Calculated properties

V_OH defect (one H inside an O vacancy) in a-In-Ga-Zn-O with In:Ga:Zn = 1:2:1, Zn–H–In bridge in charge state -1, Zn–H 1.68 Å, H–In 1.98 Å, min. H···O separation 2.80 Å
functional: DFT (r2SCAN)
remark: a learned potential made the glass; this method's wavenumbers just missed their lab check
highest H vibrational frequency in the harmonic approximation: 1442 cm-1
net charge on H by Bader partitioning: -0.49 e